Calculated properties

r2SCAN+rVV10 run on monoclinic YGaCl4 (C2/c) finished: nearest neighbours (Y–Cl) = 2.60 Å, nearest neighbours (Ga–Cl) = 2.72 Å
r2SCAN+rVV10 run on orthorhombic K3Bi5Cu2S10 (Pnnm) finished: nearest neighbours (Cu–S) = 2.33 Å, nearest neighbours (Bi–S) = 2.68 Å, nearest neighbours (K–S) = 3.09 Å
r2SCAN+rVV10 run on La7NBr12 (R-3) finished: nearest neighbours (La–N) = 2.59 Å, nearest neighbours (La–Br) = 3.00 Å
r2SCAN+U run on monoclinic Sr2GaWO6 (P2_1/c) finished: nearest neighbours (W–O) = 1.91 Å, nearest neighbours (Ga–O) = 1.94 Å, nearest neighbours (Sr–O) = 2.55 Å
r2SCAN+rVV10 run on monoclinic Ba2SrCaSe4 (P2/m) finished: nearest neighbours (Ca–Se) = 3.06 Å, nearest neighbours (Sr–Se) = 3.12 Å, nearest neighbours (Ba–Se) = 3.23 Å
r²SCAN run on tetragonal Hf2Co5GaB2 (P4/mbm) finished: nearest neighbours (Co–B) = 2.08 Å, nearest neighbours (Hf–B) = 2.48 Å, nearest neighbours (Co–Ga) = 2.52 Å
r2SCAN+rVV10 run on Rb2TeCl2F4 (I4/mmm) finished: nearest neighbours (Te–F) = 2.06 Å, nearest neighbours (Te–Cl) = 2.61 Å, nearest neighbours (Rb–F) = 2.77 Å
r2SCAN+rVV10 run on C18H20N4O8 (P-1) finished: nearest neighbours (H–N) = 1.02 Å, nearest neighbours (C–H) = 1.08 Å, nearest neighbours (O–N) = 1.23 Å, nearest neighbours (C–O) = 1.24 Å, nearest neighbours (C–C) = 1.38 Å
r²SCAN run on cubic In7Al (Fm-3m) finished: nearest neighbours (In–Al) = 3.29 Å, nearest neighbours (In–In) = 3.29 Å
r2SCAN+rVV10 run on CaB2Se6 (Cmce) finished: nearest neighbours (B–Se) = 2.02 Å, nearest neighbours (Ca–Se) = 3.03 Å
r²SCAN run on ZrTiCu2Si4 (P4mm) finished: nearest neighbours (Cu–Si) = 2.38 Å, nearest neighbours (Si–Si) = 2.57 Å, nearest neighbours (Ti–Si) = 2.65 Å, nearest neighbours (Zr–Si) = 2.74 Å
r²SCAN run on tetragonal VNi14Al (P4/mmm) finished: nearest neighbours (Ni–Ni) = 2.46 Å, nearest neighbours (Ni–Al) = 2.48 Å, nearest neighbours (V–Ni) = 2.48 Å
r²SCAN run on cubic SrZn3Ti4O12 (Im-3) finished: nearest neighbours (Ti–O) = 1.97 Å, nearest neighbours (Zn–O) = 2.03 Å, nearest neighbours (Sr–O) = 2.65 Å
r²SCAN run on La2Ni2Au (Cmmm) finished: nearest neighbours (Ni–Ni) = 2.46 Å, nearest neighbours (Ni–Au) = 2.76 Å, nearest neighbours (La–Ni) = 2.93 Å
r²SCAN run on orthorhombic PtRuO4 (Cmmm) finished: nearest neighbours (Ru–O) = 1.96 Å, nearest neighbours (Pt–O) = 1.99 Å
r²SCAN run on trigonal RbInHfF6 (P-31c) finished: nearest neighbours (Hf–F) = 2.00 Å, nearest neighbours (In–F) = 2.74 Å, nearest neighbours (Rb–F) = 2.93 Å
r2SCAN+U run on monoclinic Fe3O2F4 (C2) finished: nearest neighbours (Fe–O) = 1.88 Å, nearest neighbours (Fe–F) = 1.99 Å
r2SCAN+rVV10 run on tetragonal BaAgAuSb2 (P4/nmm) finished: nearest neighbours (Au–Sb) = 2.70 Å, nearest neighbours (Ag–Sb) = 2.85 Å, nearest neighbours (Ba–Sb) = 3.65 Å
r2SCAN+rVV10 run on monoclinic CsRb2Tl3Br6 (C2/m) finished: nearest neighbours (Tl–Br) = 3.25 Å, nearest neighbours (Rb–Br) = 3.40 Å, nearest neighbours (Cs–Br) = 3.51 Å
r²SCAN run on LiYbGaF6 (P-31c) finished: nearest neighbours (Ga–F) = 1.90 Å, nearest neighbours (Li–F) = 2.01 Å, nearest neighbours (Yb–F) = 2.32 Å
r2SCAN+U run on Ca2FeSbO6 (P21/m) finished: nearest neighbours (Sb–O) = 1.96 Å, nearest neighbours (Fe–O) = 1.98 Å, nearest neighbours (Ca–O) = 2.33 Å
r²SCAN run on RbTlPuF6 (P-31c) finished: nearest neighbours (Pu–F) = 2.16 Å, nearest neighbours (Tl–F) = 2.79 Å, nearest neighbours (Rb–F) = 2.85 Å
r²SCAN run on tetragonal LuAu4 (I4/m) finished: nearest neighbours (Au–Au) = 2.94 Å, nearest neighbours (Lu–Au) = 2.96 Å
r2SCAN+rVV10 run on monoclinic Rb3GdAs2S8 (C2/c) finished: nearest neighbours (As–S) = 2.13 Å, nearest neighbours (Gd–S) = 2.79 Å, nearest neighbours (Rb–S) = 3.22 Å
r²SCAN run on Ca4BiAsO (I4mm) finished: nearest neighbours (Ca–O) = 2.32 Å, nearest neighbours (Ca–As) = 2.95 Å, nearest neighbours (Ca–Bi) = 3.23 Å
r²SCAN run on tetragonal LaFePdSi2 (I-4m2) finished: nearest neighbours (Fe–Si) = 2.45 Å, nearest neighbours (Pd–Si) = 2.45 Å, nearest neighbours (La–Si) = 3.23 Å
r²SCAN run on MgTi2Rh5B2 (P4/mbm) finished: nearest neighbours (Rh–B) = 2.13 Å, nearest neighbours (Ti–B) = 2.59 Å, nearest neighbours (Mg–Rh) = 2.60 Å
r²SCAN run on tetragonal Hf2NbSn (P4/mmm) finished: nearest neighbours (Hf–Nb) = 2.97 Å, nearest neighbours (Hf–Sn) = 3.05 Å
r²SCAN run on orthorhombic ScZr2Ni4Si4 (Immm) finished: nearest neighbours (Ni–Si) = 2.35 Å, nearest neighbours (Sc–Si) = 2.73 Å, nearest neighbours (Zr–Si) = 2.79 Å
r2SCAN+rVV10 run on Cs2Ac2PaSe6 (C2/m) finished: nearest neighbours (Pa–Se) = 2.88 Å, nearest neighbours (Ac–Se) = 3.10 Å, nearest neighbours (Cs–Se) = 3.63 Å
r²SCAN run on tetragonal Li2PuPN (I4/mcm) finished: nearest neighbours (Li–N) = 2.17 Å, nearest neighbours (Pu–N) = 2.19 Å, nearest neighbours (Li–P) = 2.59 Å
r²SCAN run on Y2FeIr4B4 (Fmmm) finished: nearest neighbours (Fe–B) = 2.02 Å, nearest neighbours (Ir–B) = 2.15 Å, nearest neighbours (Y–B) = 2.98 Å